DFT results

AgMg15Si8 (#8) was studied in r²SCAN, where its density of states N(E) averaged over approximately E_F ± 0.4 eV equals 0.216 states/eV per atom.

The (111) facet of CmPd3 (#221) (4.7 Å slab) was studied in HSE (remark: not the ground state; doubtful), where its work function φ equals 3.81 eV.

Within GGA-PBEsol, neutral hydrogen in an interstitial position in O12W4Y (#139) (pure-element reservoirs, 34-atom supercell) (remark: doubtful: a missing or small moment may come from starting with too little spin, or none) is found to have an energy of formation of 3.10 eV.

Within r²SCAN, a copper-for-ruthenium substitution in BGa2Ru2Y (#123) (substitution level 1/8) is found to have an a of 4.146 Å, a c lattice constant of 5.426 Å, an average of the 2 shortest interatomic distances from the doping site of 2.056 Å and a relative variation of the volume per atom of -0.322 %.

Within r2SCAN+SOC, a tungsten-for-hafnium substitution (next to 6 C) in CHfNZr (#156) (substitution level 1/8) (remark: doubtful: it includes the strain energy of another functional's geometry) is found to have a ΔE_sub of 1.75 eV.

Within GGA-PBEsol, the (110) facet of Ag2CdSe2SiTe2 (#42) (12.1 Å slab) (remark: doubtful: the cells may differ in a second way, such as a distortion that only some of them made, so their differences needn't come from the stated change) is found to have a surface formation energy of 0.44 J/m2.

In substituting for Zn in Rh3Zn (I4/mmm) (1 in 8) was studied in MACE-MPA-0 (machine-learned potential), where its ΔE_sub equals 0.20 eV.

Within r2SCAN+D3(BJ)-ATM+SOC, Te5S (P1) is found to have a hole effective mass m_h* harmonically averaged over directions of 0.259 m_0.